amorphous HfO2 film with TiN(001) top and bottom electrodes and 5.2 × 10¹⁴ cm⁻² of extra oxygen, Hf atom (bonded to 6 O at 1.96 to 2.45 Å; 5.5 Å into the amorphous HfO2 from the electrode's outer plane) in a stack | r2SCAN meta-GGA (remark: one small model of the interface; the stack has a lower, rebuilt form) | net atomic charge of Hf from Bader analysis of the ground state: 2.72 e | screening charge (electrons gained) on the core-hole atom in bands within roughly 1 eV of EF: 0.21
amorphous Ga-Zn oxide (Ga:Zn = 2:1), O vacancy holding one H (charge 0; as H on metal; the missing O was bonded to 3 Ga; nearest metals Ga at 1.7 Å, Ga at 1.9 Å, Ga at 2.2 Å, Zn at 3.1 Å and Ga at 3.1 Å) | r2SCAN meta-GGA (remark: not checked against measurements; a learned potential made the glass; this form is never the stable one in HSE06) | rms width of the whole ESR spectrum from In, Ga and H hyperfine coupling: 99.9 mT | rms width of the whole ESR spectrum from In, Ga and H hyperfine coupling with the dominant nucleus omitted: 18.3 mT | unpaired-spin participation ratio relative to the cell size (about 170 atoms): 0.038
O adatom on Si-terminated NiSi2(111) | rev-vdW-DF2 (remark: this method missed its lab check) | energy of formation from H2O(g) and H2(g): -0.07 eV
AlN in the amorphous state, reaction Al-N + HCl → Al-Cl + H-N of one molecule with one Al-N bond, one 1.85 Å bond, chosen for its low-lying saddle point, between the attacked Al (bonded to 4 N) and the leaving N (bonded to 4 Al, at 88°, 92° and 113° to the bond) | r²SCAN+rVV10 (remark: this method missed its lab check on reaction energies; a learned potential made the glass; other bonds change too; the search is unsure in glasses with a metal; the molecule falls apart with no barrier; the attacked bond doesn't fully break) | ΔEr with respect to the isolated gas molecule and the empty glass host (exothermic if < 0): -0.55 eV
the aqueous cleavage of the Si-N bond of Si(OH)3-NH2 (a cluster model of silicon nitride) by water (helped by H3PO4), 3 further explicit waters, etchant at 1 mol/L, associative path | ωB97M-V/C-PCM//B3LYP-D4 (remark: this method missed its lab check) | relative Gibbs energy of the pre-reactive complex (25 °C, separated reactants as zero): -14.1 kJ/mol | free energy of the Si–O bond-forming transition state TS1 relative to the isolated reactants at 25 °C: 24.8 kJ/mol | free-energy difference at 25 °C (first intermediate, an adduct, minus separated reactants): 11.8 kJ/mol | ΔG(separated reactants → adduct Int2) at 25 °C: -2.7 kJ/mol | free energy at 25 °C of the third activated complex (cleavage of the Si-N bond) with the separated reactants taken as zero: -1.5 kJ/mol | Gibbs free energy of the product complex relative to the separated reactants at 25 °C: -66.4 kJ/mol
gas-phase dissociative electron attachment e⁻ + AsH2Me → AsH2⁻ + CH3 | PBE0-D3(BJ)//ωB97X-D3(BJ) (remark: not checked against measurements) | thermochemical threshold at 0 K: 1.46 eV
CH3C(C)CH(a) → CH3CC(a) + CH(a) on the molybdenum (110) surface | r²SCAN+rVV10//rev-vdW-DF2 (remark: the same calculation in rev-vdW-DF2 missed its lab check) | forward barrier Ea,fwd, referenced to the adsorbed reactant: 0.48 eV
a-HfO2 slab with 6.7 surface OH per nm², reaction O-H* + HfCp(OMe)3 → O-Hf(C5H5)(OMe)2* + MeOH (HfCp(OMe)3 = (cyclopentadienyl)trimethoxohafnium) at a full inhibitor layer of bis(dimethylamino)dimethylsilane (bound by SiMe2(NMe2)2 + H* → SiC4H12N* + C2H7N; 1.7 per nm²), surface cell area 1.19 nm² | optB88-vdW//r²SCAN+rVV10 (remark: not checked against measurements; includes a rearrangement of the surface; one patch of a glass that a learned potential made) | ΔE_rxn (separated reactants → adsorbed products): -1.04 eV | reaction energy between isolated reactants and isolated products: -0.34 eV
one Zn atom on free-standing monolayer h-BN with a 21.8° tilt boundary of pentagons and heptagons, with B-B bonds, at the transition state for passing through | r²SCAN+rVV10 | distortion energy of the sheet: 6.93 eV
[111] asymmetric tilt GB, 49.1°, (0 1 -1)/(-4 5 -1), in fcc Cu | RPBE (remark: not checked against measurements) | γGB: 0.79 J/m2
Si(100)-(2×1), with one OH and one H on each dimer, and every OH on the same side of the row, recoil ejection of H from the surface, kick along the outward normal to the H atom, which has 1 H-O bond to the surface and is outermost, 1.18 nm² cell at 0 K | HSE06 on r²SCAN geometries (remark: the same calculation in r2SCAN missed its lab check on differences between elements' cohesive energies) | unrelaxed binding energy of H (cost of removal as a neutral atom, all atoms fixed): 4.79 eV
YAl3N4 (Cm), O on N's site, an ordered alloy, on the 2a site with 2 Al + 2 Y neighbours at a mean 1.99 Å | r²SCAN with HSE06 band edges (remark: a further charge may be stable; this method missed its lab check) | q_min (lowest stable charge state): 0.00 e
bare CoSi2(111), ending in a Si-Co-Si trilayer, surface Co atom (bonded to 7 Si, and to Zn of the adsorbate; 0.6 Å below the adsorbate-free surface's top heavy atom; one of 2 alike) beside reacted ZnEt2 (split into C2H5Zn (on Co and Si) and C2H5 (on Si)), coverage 0.91 per nm² | PBEsol ΔSCF on r²SCAN+rVV10 geometries (remark: its lab check passed, but had no case like this; its calibration, in a metal, may not carry over; other products may be lower) | binding energy of the Co 2p3/2 photoemission line (zero at the Fermi level, calibrated using one measured line): 778.32 eV
bare (111)-oriented rhodium surface, S atom (bonded to H and C, and to 2 Rh of the surface) of intact adsorbed EtSH, at a coverage of 1.01/nm² | r²SCAN ΔSCF on r²SCAN+rVV10 geometries (remark: not checked against measurements; at best metastable, as a reacted form is lower) | core-level S 2p3/2 binding-energy shift (relative to S bonded to H and C in gaseous EtSH, after adding the adsorbate-free surface's work function): 0.02 eV | initial-state part of the S 2p3/2 shift (relative to S bonded to H and C in gaseous EtSH, after adding the adsorbate-free surface's work function): 3.48 eV | final-state (screening) part of the S 2p3/2 shift (relative to S bonded to H and C in gaseous EtSH, after adding the adsorbate-free surface's work function): -3.46 eV
α-cristobalite SiO2(101) surface with 4.9 single silanol groups per nm², band of the bend of OH bonded to Si (the 3rd highest in wavenumber of 3 such; one mode per cell) at the reacting site after the step O-H* + SiMe2(NMe2)2 → O-SiMe2(NMe2)* + HNMe2, 1.6 nm² surface cell | r²SCAN+rVV10 (remark: not checked against measurements; the product may have lower forms) | surface-normal component of the infrared intensity per cell: 44 km/mol
ZrO2:Si (12.5 cat%) in the monoclinic P21/c phase, stress-free, Zr28Si4O64 SQS supercell, one configuration | r²SCAN+rVV10 (remark: the monoclinic phase is strongly distorted; a more distorted form of the stress-free monoclinic phase is lower) | average Born effective charge of Si: 4.03 e | average Born effective charge of Zr: 5.28 e | average Born effective charge of O: -2.56 e